DFT results

Nb<sub>3</sub>Zn [Pm-3n], Hg<sub>Zn</sub> center, 1 in 8 by r2SCAN => density of states within about 0.4 eV of the Fermi level 1.163 states/eV per atom
ZrTaC<sub>2</sub> [R-3m], Ti<sub>Zr</sub> center, 1 in 8 by r2SCAN => density of states within about 0.4 eV of the Fermi level 0.250 states/eV per atom